Calculated properties

BaCaTi₂O₆ [Amm2] by r²SCAN => hole eff. mass (directional harmonic avg.) 1.290 mₑ
ζ-niobium(V) oxide, uniaxial [010] strain of +2%, laterally clamped by PBEsol => hole eff. mass (directional harmonic avg.) 2.660 mₑ
Cd₆S₅Se [P3m1] by PBE => hole eff. mass (directional harmonic avg.) 0.356 mₑ
Ge₅SiN₈ [F4̄3m], uniaxial strain ε = +1.5% along [001] by PBE (remark: doubtful) => hole eff. mass (directional harmonic avg.) 0.710 mₑ
quartz (silica) [P3₂21], +1.2% (0001) biaxial strain by PBEsol+D3(BJ) (remark: doubtful) => hole eff. mass (directional harmonic avg.) 3.241 mₑ
ZrPtS4 [P2/m], -4.5% uniaxial strain along [010] by PBEsol (remark: doubtful) => hole eff. mass (directional harmonic avg.) 0.564 mₑ
HfSnS₄ [P3̄m1], uniaxial [112̄0] strain of +1.6%, laterally clamped by r²SCAN (remark: doubtful) => hole eff. mass (directional harmonic avg.) 0.934 mₑ
TaSbO₅ [Pm] by PBE+U => hole eff. mass (directional harmonic avg.) 2.044 mₑ